{"compound": "PbSnS2 (11-20)", "space_group": "R-3m", "system": "4.2 Å thick", "method": "PET-OMAD-S (machine-learned potential)", "γ_surf [J m-2]": 0.22}
{"compound": "CdSiN2 (11-20)", "space_group": "R3m", "system": "9.5 Å thick", "method": "SCAN", "remark": "doubtful: it includes the strain energy of another functional's geometry", "γ_surf [J m-2]": 0.42}
{"compound": "Ta3CN2 (010)", "space_group": "Amm2", "system": "13.7 Å thick", "method": "PBEsol", "γ_surf [J m-2]": 3.47}
{"compound": "half-Heusler LuNiSb", "space_group": "F-43m", "system": "(110) surface, 4.4 Å film", "method": "PBEsol", "γ_surf [J m-2]": 1.43}
{"compound": "KSnAs (10-10)", "space_group": "P63mc", "system": "3.6 Å thick", "method": "rev-vdW-DF2", "γ_surf [J m-2]": 0.47}
{"compound": "EuTe", "space_group": "Fm-3m", "system": "(001) surface, 15.9 Å film", "method": "PBEsol", "γ_surf [J m-2]": 0.41}
{"compound": "FeCo2 (0001)", "space_group": "P-3m1", "system": "6.1 Å thick", "method": "PBE", "remark": "doubtful: it includes the strain energy of another functional's geometry", "γ_surf [J m-2]": 2.19}
{"compound": "ordered Mg0.75Cd0.25 (111)", "space_group": "Pm-3m", "system": "10.0 Å thick", "method": "SevenNet-0 (machine-learned potential)", "γ_surf [J m-2]": 0.48}
{"compound": "rutile SnO2", "space_group": "P42/mnm", "system": "(100) surface, 7.2 Å film", "method": "SevenNet-0 (machine-learned potential)", "γ_surf [J m-2]": 1.03}
{"compound": "TaMnSi4 (100)", "space_group": "C2/m", "system": "11.7 Å thick", "method": "PET-OMat-S (machine-learned potential)", "γ_surf [J m-2]": 1.36}
{"compound": "LaBC (100)", "space_group": "I4mm", "system": "9.9 Å thick", "method": "r²SCAN+SOC", "remark": "doubtful: it includes the strain energy of another functional's geometry", "γ_surf [J m-2]": 0.94}
{"compound": "cotunnite-type barium diiodide (001)", "system": "21.1 Å thick", "method": "PBE+D3", "remark": "doubtful: it includes the strain energy of another functional's geometry", "γ_surf [J m-2]": 0.24}
{"compound": "TiSiC2 (11-20)", "space_group": "P3m1", "system": "6.5 Å thick", "method": "RPBE", "remark": "doubtful: it includes the strain energy of another functional's geometry", "γ_surf [J m-2]": 1.68}
{"compound": "stannic sulfide (001)", "space_group": "Fd-3m", "system": "5.2 Å thick", "method": "PBEsol", "γ_surf [J m-2]": 0.38}
{"compound": "ordered Ga0.2Al0.8As0.6Sb0.4 (11-20)", "space_group": "R3m", "system": "6.2 Å thick", "method": "PBEsol", "γ_surf [J m-2]": 0.69}
{"compound": "rock-salt MgS", "space_group": "Fm-3m", "system": "(001) surface, 10.4 Å film", "method": "RPBE+D3", "γ_surf [J m-2]": 0.67}